Computed values

Sn$_{4}$GeS$_{3}$Te$_{2}$(0 1 0) surface (R3m, #160), 4.2 Å thick layer by r2SCAN meta-GGA → calculated lowest direct bandgap 1.340 eV
rubidium bromide(1 1 0) surface (Pm$\bar{3}$m, #221), 11.2 Å thick layer by DFT-LDA → average nearest-neighbor distance 3.410 angstrom, z$_{max}$ − z$_{min}$ of the slab's atomic positions 8.430 angstrom, minimum nearest-neighbour distance 3.393 angstrom
CoNiCu (Imm2), (110) surface, 10.1 Å film by DFT (PBEsol) → magnetization M 0.8 μ_B/atom
ordered Ge$_{0.75}$Si$_{0.25}$(11$\bar{2}$0) surface (P3m1, #156), film thickness: 8.0 Å, termination: H by optB88-vdW → ionization potential (IP) 5.0 eV
ordered Ta$_{0.5}$Nb$_{0.5}$C (P$\bar{6}$m2, #187), P$_\text{C}$ defect (next to 3 Nb and 3 Ta), +1.5% equibiaxial strain parallel to (0001), P doping level 25% by WC → density of electronic states g(E) within roughly 0.4 eV on either side of the Fermi level 0.639 states/eV per atom
Mo$_{4}$S$_{4}$SeTe$_{3}$ (Cm, #8), substitutional vanadium on the Mo site (next to 4 S and 2 Se), 1 of 8 replaced by PET-OMat-S+D3(BJ) (machine-learned potential) → substitution energy -0.3 eV
nickel monoaluminide, (110)-oriented film, with a thickness of about 14 Å by DFT (PBE) → work function Φ 4.8 eV
intermetallic Ni$_{2}$Cu(11$\bar{2}$0) surface (P$\bar{3}$m1, #164), 6.3 Å thick layer by DFT (PBE) → work function Φ 4.5 eV
ordered Mg$_{0.5}$Cd$_{0.5}$Se(1 1 0) surface (I$\bar{4}$2d, #122), 17.0 Å thick layer by PBE0@PBE → ionization potential (IP) 7.0 eV
Pb3Sn (P63/mmc), (0001) surface, 5.6 Å film by DFT (PBEsol) (remark: doubtful) → density of electronic states g(E) within roughly 0.2 eV on either side of the Fermi level 0.596 states/eV per atom
HfTa2WO8 (P-1) by optB88-vdW → formation energy -2.9 eV per atom
hcp aluminium(10$\bar{1}$0) surface, 14.8 Å thick layer by DFT (PBEsol) → work function Φ 4.3 eV [experiment: Al (Fm-3m): work function 4.1 eV (typical value)]
ordered W$_{0.5}$Mo$_{0.5}$(1 0 0) surface (C2/m, #12), 8.9 Å thick layer by DFT (PBEsol) → work function Φ 4.8 eV
HfZrSi2SeS (P4mm) by DFT (PBE) → volume 18 A^3/atom
ordered Cd$_{0.5}$Hg$_{0.5}$S(11$\bar{2}$0) surface (P3m1, #156), 6.2 Å thick layer by DFT (PBEsol) → average nearest-neighbor distance 2.468 angstrom, z$_{max}$ − z$_{min}$ of the slab's atomic positions 4.426 angstrom, minimum nearest-neighbour distance 2.427 angstrom
Si$_{2}$CO$_{6}$ (C222, #21) by PBE+D3 (remark: doubtful: it includes the strain energy of another functional's geometry) → excess enthalpy over a mechanical mixture of P6222 SiO$_{2}$ and P6222 CO$_{2}$ -9.560 meV atom⁻¹
rubidium yttrium sulfide RbYS$_{2}$ (R$\bar{3}$m, #166), (11$\bar{2}$0) facet, 4.1 Å thick layer by DFT (PBEsol) → surface energy per unit area 0.5 J/m²
ordered InP$_{0.5}$Sb$_{0.5}$(11$\bar{2}$0) surface (P3m1, #156), 8.9 Å thick layer by DFT (PBE) → average nearest-neighbor distance 2.629 angstrom, z$_{max}$ − z$_{min}$ of the slab's atomic positions 7.732 angstrom, minimum nearest-neighbour distance 2.531 angstrom
hafnium tungsten nitride HfWN$_{2}$ (P$\bar{6}$m2, #187), (11$\bar{2}$0) facet, 5.8 Å thick layer by DFT (PBEsol) → density of electronic states g(E) within roughly 0.2 eV on either side of the Fermi level 0.673 states/eV per atom
stannic sulfide, freestanding sheet by DFT (PBE) → E$_{vac}$ − E$_{CBM}$ 5.2 eV
intermetallic Li$_{3}$In (Fm$\bar{3}$m, #225) by DFT (PBEsol) → density of electronic states g(E) within roughly 0.4 eV on either side of the Fermi level 0.401 states/eV per atom
In3GaSe3S (Pm), sheet, 1 layer by PBE+D3(BJ) (remark: doubtful) → ionization potential (IP) 5.9 eV
magnesium orthostannate (Pbam, #55) by SevenNet-l3i5 (machine-learned potential) → volume 12 A^3/atom
strontium hafnium titanium oxide Sr$_{2}$HfTiO$_{6}$ (I4/m, #87), (1 0 0) facet, 11.2 Å thick layer by DFT (PBE) → ionization potential (IP) 6.3 eV